| formula | symmetry | case | method | remark | electronic DOS in a window of about ±0.2 eV centered on the Fermi energy [states/eV per atom] |
|---|---|---|---|---|---|
| BiAg6Au2 | Immm, #71 | +1.5% shear strain between [100] and [001] | DFT (PBEsol) | doubtful | 0.250 |